First-principles data

trigonal Hf3 N2 Sc1 (P-3m1), neutral oxygen interstitial, supercell size: 36 atoms, reference: pure elements | vdW-DF2 (remark: doubtful: it includes the strain energy of another functional's geometry) | defect formation enthalpy ΔH_f -5.2 eV
triclinic As1 Sb1 Sn1 Sr2 (P-1), neutral tin vacancy, supercell size: 30 atoms, reference: pure elements | PET-OMAD-S (machine-learned potential) | defect formation enthalpy ΔH_f 1.2 eV